Simulation summary

* YbCu2Si2 (I4/mmm): LDA average DOS within approximately ±0.2 eV of the Fermi level 0.295 states/eV per atom
* IrCo4Al5 (P4/mmm), (1 1 0) facet, film thickness 4.1 Å: PBEsol average DOS within approximately ±0.2 eV of the Fermi level 1.539 states/eV per atom
* Fe3Pt2, (001)-oriented film, ~9 Å thick ({100} of the parent cubic lattice), outermost Fe replaced by Ru: vdW-DF-cx+SOC average DOS within approximately ±0.2 eV of the Fermi level 1.436 states/eV per atom, maximum spin magnetic moment on a single atom 2.824 μ_B, largest absolute orbital contribution to an atom's magnetic moment 0.095 μ_B
* GdCo2B2, (101) film, about 10 Å thick, with Fe for the outermost Co: r²SCAN average DOS within approximately ±0.2 eV of the Fermi level 0.390 states/eV per atom, spin polarization around the Fermi energy 40.69 %, maximum spin magnetic moment on a single atom 7.096 μ_B
* CaCu2GaGe (Imm2), (1 0 0) facet, film thickness 12.0 Å: r²SCAN average DOS within approximately ±0.2 eV of the Fermi level 0.315 states/eV per atom
* In3Ga2Te5 (C2/m): r²SCAN average DOS within approximately ±0.2 eV of the Fermi level 0.371 states/eV per atom
* iridium monosilicide (P2_1/c), (1 0 0) facet, film thickness 16.8 Å: r²SCAN+rVV10 average DOS within approximately ±0.2 eV of the Fermi level 0.314 states/eV per atom
* Ta5W6Mo (Immm), (0 0 1) facet, film thickness 6.8 Å: PBEsol average DOS within approximately ±0.2 eV of the Fermi level 0.982 states/eV per atom
* CaZn2GaAl (I-4m2), (1 0 0) facet, film thickness 6.1 Å: PBEsol average DOS within approximately ±0.2 eV of the Fermi level 0.562 states/eV per atom
* CoPtNi2 (I4/mmm): r²SCAN average DOS within approximately ±0.2 eV of the Fermi level 1.046 states/eV per atom, avg. Fermi velocity vF 3.164 10⁵ m/s, spin polarization around the Fermi energy -72.33 %, maximum spin magnetic moment on a single atom 1.992 μ_B
* Y3RhPd2In2Sn (Amm2): OFR2 average DOS within approximately ±0.2 eV of the Fermi level 0.687 states/eV per atom
* SrAu2In (P63/mmc), (10-10) surface, 8.3 Å film: WC average DOS within approximately ±0.2 eV of the Fermi level 0.621 states/eV per atom